DFT results

## gaseous Zr(OMe)4(OMe2), name: (dimethyl ether)tetramethoxozirconium
ωB97X-D3(BJ) results
Zr partial atomic charge (Hirshfeld): 0.77 e
lowest charge on any coordinated methoxy group from Hirshfeld population analysis: -0.26 e
highest Hirshfeld charge on a methoxy ligand: -0.22 e
Hirshfeld charge on the Me₂O ligand: 0.20 e